[HSE06] h-BN (#194), Mg dopant on a B site complexed with a missing N atom, experimental lattice parameters, q = +1, S = 1/2, approximately Cs symmetry: net spin on all the B atoms = 0.03 electrons, net spin on all the Mg atoms = 0.00 electrons, net spin on all the N atoms = 0.97 electrons